MS-PBEl run on Ga₂AlPAs₂ [No. 8] finished: calculated energy band gap = 1.7 eV
PET-OMAD-S (machine-learned potential) run on HfZrN₂ [No. 51] finished: lowest zone-center optical phonon frequency (negative if imaginary) = 122.4 1/cm